Computed values

Al(C$_2$H$_5$)$_3$(ads) on Al$_3$Ti(110) (Al-term., 2.9 CH$_3$CH(CH$_3$)O/nm² preadsorbed), lateral cell area: 1.4 nm² / rev-vdW-DF2 (remark: an adsorbed state may be short-lived) / shortest bond from adsorbate Al to surface Al 3.00 Å / longest Al-C bond length within the adsorbate 2.02 Å / longest C-C bond length within the adsorbate 1.54 Å
Al(C2H5)3 adsorbed on Al-terminated γ-TiAl(110) precovered with 2.9 CH3CH(CH3)O per nm², 1.37 nm² cell / rev-vdW-DF2 (remark: it may split as it lands) / shortest bond from adsorbate Al to surface Al 3.06 Å / longest Al-C bond length within the adsorbate 2.05 Å / C-C bond length within the adsorbate 1.54 Å